Simulation summary

Formula & Space group & Method & Plasma energy [eV] & Root mean square (RMS) electron velocity on the Fermi surface [×10⁵ m/s] & ρ0λ product [×10⁻¹⁶ Ω m²] & Lowest plasma frequency ωp [eV] & ωp,max [eV] & Figure of merit ρλ along the optimal transport axis [×10⁻¹⁶ Ω m²] \\
\hline
Ni2Pt & C2/m & r2SCAN & 4.68 & 3.18 & 9.42 & 4.47 & 5.06 & 8.26 \\